First-principles data

Q: What does dielectric-dependent r2SCAN hybrid on r2SCAN geometries give for H_i at the Si core of the Lomer edge dislocation in SiC in F-43m (Burgers vector 1/2⟨110⟩, line along ⟨110⟩, glide plane (001), core structure: 5/7 ring, one defect per 12.3 Å of line) (remark: the same calculation in r2SCAN missed its lab check in Si; the crystal between the cell's cores is strongly sheared)?
A: The dislocation binding energy of the defect with charge +1, positive if attractive is 2.31 eV.

Q: What does HSE06 on r2SCAN geometries give for nitrogen interstitial at the extrinsic Frank partial in Si in Fd-3m (Burgers vector 1/3⟨111⟩, line along ⟨110⟩, fault plane (111), core structure: 5/7 ring, with every atom fourfold, one defect per 15.4 Å of line) (remark: the same calculation in r2SCAN missed its lab check)?
A: The segregation energy to the dislocation with E_F at VBM + 0.19 eV, sign chosen so that positive means attraction is 2.32 eV and the segregation energy to the dislocation with E_F at VBM + 0.8 eV, sign chosen so that positive means attraction is 2.36 eV.

Q: What does r²SCAN give for C replacing As at a full screw dislocation in GaAs in F-43m (Burgers vector 1/2⟨110⟩, line along ⟨110⟩, core structure: glide set, reconstructed with a double period, one defect per 16.0 Å of line) (remark: this method missed its lab check in Si)?
A: The segregation energy to the dislocation with E_F at VBM + 0.14 eV, sign chosen so that positive means attraction is 0.26 eV and the segregation energy to the dislocation with E_F at VBM + 0.79 eV, sign chosen so that positive means attraction is 0.26 eV.

Q: What does RPBE on PBEsol geometries give for interstitial hydrogen atom at the 1/2⟨111⟩ screw dislocation in Mo in Im-3m (dislocation with b = 1/2⟨111⟩ lying along ⟨111⟩, defect–image distance 8.1 Å along the line) (remark: the same calculation in r2SCAN missed its lab check in other metals)?
A: The dislocation binding energy E_b (E_b > 0 means attraction) is 0.43 eV.